Calculations on the gas-phase reaction of RhCl(PF3)2 with N2H4 giving the oxidative-addition product Rh(NH2)2Cl(PF3)2 with transition-state theory with Eckart tunneling on PBE0-D3(BJ)//ωB97X-D3(BJ) (remark: the same calculation in ωB97M-V missed its lab check on rates; spin-contaminated; needs a change of spin, so may be far slower; may be far slower at low pressure; the pair may be trapped as a complex) yield a log10 of the rate constant in cm³ molecule⁻¹ s⁻¹ (100 °C, singlet path, high-pressure limit) of -22.7, a log10 of the rate constant in cm³ molecule⁻¹ s⁻¹ (200 °C, singlet path, high-pressure limit) of -21.0, a log10 of the rate constant in cm³ molecule⁻¹ s⁻¹ (300 °C, singlet path, high-pressure limit) of -19.8 and a log10 of the rate constant in cm³ molecule⁻¹ s⁻¹ (400 °C, singlet path, high-pressure limit) of -19.0.
Calculations on the gas-phase reaction Ru(EtCp)2 + C6H5OH → Ru(OC6H5)(EtCp) + EtCpH (second reactant: a molecular model of a phenolic hydroxyl; surface modeled: an oxidised carbon mask, or a resist; EtCpH: 1-ethylcyclopentadiene) with transition-state theory with Eckart tunneling on r²SCAN-D4//ωB97X-D3(BJ) (remark: not checked against measurements) yield a log10 of the rate constant in cm³ molecule⁻¹ s⁻¹ (100 °C, high-pressure limit) of -37.7, a log10 of the rate constant in cm³ molecule⁻¹ s⁻¹ (200 °C, high-pressure limit) of -32.7, a log10 of the rate constant in cm³ molecule⁻¹ s⁻¹ (300 °C, high-pressure limit) of -29.7 and a log10 of the rate constant in cm³ molecule⁻¹ s⁻¹ (400 °C, high-pressure limit) of -27.6.
With transition-state theory with Eckart tunneling on PW6B95-D3(BJ)//ωB97X-D3(BJ), we obtain for the gas-phase abstraction Ru(C2H5)Cp(CO)2 + H → Ru(CH3CH)Cp(CO)2 + H2 (remark: not checked against measurements) a log10 of the rate constant in cm³ molecule⁻¹ s⁻¹ (100 °C, high-pressure limit) of -11.9, a log10 of the rate constant in cm³ molecule⁻¹ s⁻¹ (200 °C, high-pressure limit) of -11.7, a log10 of the rate constant in cm³ molecule⁻¹ s⁻¹ (300 °C, high-pressure limit) of -11.5 and a log10 of the rate constant in cm³ molecule⁻¹ s⁻¹ (400 °C, high-pressure limit) of -11.4.
Calculations on SiHCl3 + Si2H6 → SiH2Cl2 + SiH3SiH2Cl (gas-phase ligand exchange) with transition-state theory with Eckart tunneling on PW6B95-D3(BJ)//ωB97X-D3(BJ) (remark: not checked against measurements) yield a log10 of the rate constant in cm³ molecule⁻¹ s⁻¹ (100 °C, high-pressure limit) of -37.7, a log10 of the rate constant in cm³ molecule⁻¹ s⁻¹ (200 °C, high-pressure limit) of -32.7, a log10 of the rate constant in cm³ molecule⁻¹ s⁻¹ (300 °C, high-pressure limit) of -29.4 and a log10 of the rate constant in cm³ molecule⁻¹ s⁻¹ (400 °C, high-pressure limit) of -27.0.
Calculations on the gas-phase reaction HfCpCl3 + SiH3OSiOSiH3 → Hf(SiCl(OSiH3)2)CpCl2 (second reactant: a molecular model of a twofold Si, which is a silylene; surface modeled: silica) with transition-state theory with Eckart tunneling on PW6B95-D3(BJ)//ωB97X-D3(BJ) (remark: not checked against measurements; another of the model's groups binds in the highest saddle, which may lie too low; overstated, as the saddle lies below the reactants) yield a log10 of the rate constant in cm³ molecule⁻¹ s⁻¹ (100 °C, high-pressure limit) of -11.7, a log10 of the rate constant in cm³ molecule⁻¹ s⁻¹ (200 °C, high-pressure limit) of -12.9, a log10 of the rate constant in cm³ molecule⁻¹ s⁻¹ (300 °C, high-pressure limit) of -13.7 and a log10 of the rate constant in cm³ molecule⁻¹ s⁻¹ (400 °C, high-pressure limit) of -14.2.
With transition-state theory with Eckart tunneling on ωB97M-V//ωB97X-D3(BJ), we obtain for SiH3N(CH3)2 + SiF2 → CH3N(CH3)SiH2SiHF2 (insertion, gas phase) (remark: this method missed its lab check on rates; may be far slower at low pressure) a log10 of the rate constant in cm³ molecule⁻¹ s⁻¹ (100 °C, high-pressure limit) of -26.1, a log10 of the rate constant in cm³ molecule⁻¹ s⁻¹ (200 °C, high-pressure limit) of -23.7, a log10 of the rate constant in cm³ molecule⁻¹ s⁻¹ (300 °C, high-pressure limit) of -22.2 and a log10 of the rate constant in cm³ molecule⁻¹ s⁻¹ (400 °C, high-pressure limit) of -21.1.
With transition-state theory with Eckart tunneling on PBE0-D3(BJ)//ωB97X-D3(BJ), we obtain for the gas-phase reaction MoOCl4 + cyclo[OSiH2OSiH2OSiH2OSiH2] → MoO(OSiH2OSiH2OSiH2OSiH2Cl)Cl3 (second reactant: a molecular model of a siloxane ring of four Si; surface modeled: silica) (remark: not checked against measurements) a log10 of the rate constant in cm³ molecule⁻¹ s⁻¹ (100 °C, high-pressure limit) of -24.9, a log10 of the rate constant in cm³ molecule⁻¹ s⁻¹ (200 °C, high-pressure limit) of -23.0, a log10 of the rate constant in cm³ molecule⁻¹ s⁻¹ (300 °C, high-pressure limit) of -21.7 and a log10 of the rate constant in cm³ molecule⁻¹ s⁻¹ (400 °C, high-pressure limit) of -20.8.
Calculations on the gas-phase reaction Al(CH3)3 + CH3OH → Al(CH3O)(CH3)2 + CH4 with transition-state theory with Eckart tunneling on PBE0-D3(BJ)//ωB97X-D3(BJ) (remark: the same calculation in ωB97M-V missed its lab check on rates; overstated, as the saddle lies below the reactants) yield a log10 of the rate constant in cm³ molecule⁻¹ s⁻¹ (100 °C, high-pressure limit) of -10.7, a log10 of the rate constant in cm³ molecule⁻¹ s⁻¹ (200 °C, high-pressure limit) of -11.4, a log10 of the rate constant in cm³ molecule⁻¹ s⁻¹ (300 °C, high-pressure limit) of -11.7 and a log10 of the rate constant in cm³ molecule⁻¹ s⁻¹ (400 °C, high-pressure limit) of -12.0.